First-principles data

HSE12s run on PtCeSi in I41md, No. 109 finished: cell volume per atom = 20.0 Å³ per atom
MACE-MPA-0 (machine-learned potential) run on ordered ZnSi0.5Ge0.5P2 in Pc, No. 7, (2+2) SL finished: cell volume per atom = 20.1 Å³ per atom
DFT-PBEsol run on ordered Zn0.5Hg0.5AsP in R3m, No. 160, (2+2) SL finished: cell volume per atom = 19.9 Å³ per atom
DFT-r2SCAN run on AuCuRh2Ta2 in P4mm, No. 99, (1+1) SL finished: cell volume per atom = 15.5 Å³ per atom
DFT-HSE06 run on Al2AuAg in Pm, No. 6, (3+3) SL finished: cell volume per atom = 17.0 Å³ per atom
PET-MAD-S 1.6 (machine-learned potential) run on CuInSeS in Pmm2, 3 + 3 superlattice finished: cell volume per atom = 22.8 Å³ per atom
DFT-PBEsol run on BiMgSr in I4/mmm, No. 139 finished: cell volume per atom = 30.4 Å³ per atom
PET-MAD-S 1.6 (machine-learned potential) run on ordered Mo0.5W0.5O3 in P3, No. 143, (2+2) SL finished: cell volume per atom = 12.1 Å³ per atom